Calculated properties

An O atom (bonded to 2 In and 1 Zn at 1.95 to 2.07 Å) in non-crystalline InGaZnO4 formed by cooling at 270 kelvin per picosecond (pristine, quenched model 3) was studied in HSE06 on r2SCAN geometries (remark: such values missed their lab check; a learned potential made the glass), where its ¹⁷O quadrupolar coupling constant C_Q equals -5.22 MHz.